compound  symmetry  theory  result
AgZrSnS4  Imma  r2SCAN  real part of the relative permittivity at 633 nm 5.1; absorptive part ε<sub>2</sub> of the complex permittivity for 633 nm light 4.9
K2Na3InO4  Pnnm  HSE06  calculated E<sub>g</sub> (direct) 3.51 eV; calculated E<sub>g</sub>^SOC 3.51 eV